1. hexagonal BaNiIn (space group P-6m2, No. 187): HSE06 (remark: doubtful: it includes the strain energy of another functional's geometry) formation energy -0.13 eV/atom
2. tetragonal Sm2SbO2 (space group I4/mmm, No. 139): PBEsol volume 20.2 Å³/atom